Simulation summary

the transition state for diffusion of O into the Ru(10-11) surface, the most weakly bound atom of an adsorbed layer of 15.1 O atoms/nm² (10 per cell), with the others left on the surface, between its most stable site up to 2.15 Å deep and that 2.15 to 4.3 Å deep
functional: rev-vdW-DF2
O local-mode frequency, lower of two normal to the migration path, host frozen: 562 cm⁻¹
higher frequency of the two O modes orthogonal to the reaction coordinate in a rigid host: 699 cm⁻¹